DFT results

La₂CuGa in Pmmn; r2SCAN; N(EF) 0.59 per eV per atom